Crystal  Symmetry  Case  Functional  Result
Ti2NiPdGa2  P-6m2  at 12 GPa  HSEsol  volume 13 Å³ per atom
Pb₂CdS₃  Immm, #71  -  hybrid DFT (HSE06)  theoretical band gap 1.2 eV